Simulation summary

Q: What does DFT-r2SCAN give for a-InGaZnO$_{4}$:H_i (structure 2, 168 atoms per cell) (remark: a learned potential made the glass; not checked against measurements)?
A: The mean ΔE over all O sites (reference: most stable form found), charge +1 is 0.80 eV and the σ$_{E}$ over all O sites, q = +1 is 0.40 eV.

Task: estimate the DFT-r2SCAN result for missing oxygen atom in amorphous In-Ga-Zn oxide with In, Ga and Zn in the atomic ratio 3:1:1 (structure 5, 168 atoms per cell) (remark: a learned potential made the glass; not checked against measurements).
Answer: mean ΔE over all O sites (local relaxation only, reference: most stable form found), charge +2 1.21 eV and standard deviation of the site-resolved energy over all O sites for q = +2, each only locally relaxed 0.60 eV

Task: estimate the DFT-r2SCAN result for interstitial H in amorphous In-Ga oxide (In:Ga = 3:1) (180-atom sample no. 5) (remark: a learned potential made the glass; not checked against measurements).
Answer: mean ΔE over all O sites (reference: most stable form found), charge +1 1.13 eV and σ$_{E}$ over all O sites, q = +1 0.47 eV

Task: estimate the DFT-r2SCAN result for an O vacancy in amorphous In-Ga-Zn oxide (In:Ga:Zn = 4:1:1) (174-atom sample no. 4) (remark: a learned potential made the glass; not checked against measurements).
Answer: mean ΔE over all O sites (local relaxation only, reference: most stable form found), charge +2 1.54 eV and standard deviation of the site-resolved energy over all O sites for q = +2, each only locally relaxed 0.70 eV

Task: estimate the DFT-r2SCAN result for hydrogen interstitial defect in amorphous In-Ga-Zn oxide of metal composition In:Ga:Zn = 1:1:2 (structure 3, 162 atoms per cell) (remark: a learned potential made the glass; not checked against measurements).
Answer: mean ΔE over all O sites (reference: most stable form found), charge +1 0.79 eV and σ$_{E}$ over all O sites, q = +1 0.39 eV

Task: estimate the DFT-r2SCAN result for oxygen vacancy in amorphous mixed In–Zn oxide, metal ratio In:Zn = 1:2 (structure 3, 156 atoms per cell) (remark: a learned potential made the glass; not checked against measurements).
Answer: mean ΔE over all O sites (local relaxation only, reference: most stable form found), charge +2 1.46 eV and standard deviation of the site-resolved energy over all O sites for q = +2, each only locally relaxed 0.63 eV

Q: What does DFT-r2SCAN give for an O vacancy in amorphous In-Ga oxide (In:Ga = 2:1) (180-atom sample no. 7) (remark: a learned potential made the glass; not checked against measurements)?
A: The mean ΔE over all O sites (local relaxation only, reference: most stable form found), charge +2 is 1.47 eV and the standard deviation of the site-resolved energy over all O sites for q = +2, each only locally relaxed is 0.75 eV.

Q: What does DFT-r2SCAN give for oxygen vacancy in amorphous mixed Ga–Zn oxide, metal ratio Ga:Zn = 2:1 (structure 3, 168 atoms per cell) (remark: a learned potential made the glass; not checked against measurements)?
A: The mean ΔE over all O sites (local relaxation only, reference: most stable form found), charge +2 is 2.14 eV and the standard deviation of the site-resolved energy over all O sites for q = +2, each only locally relaxed is 0.96 eV.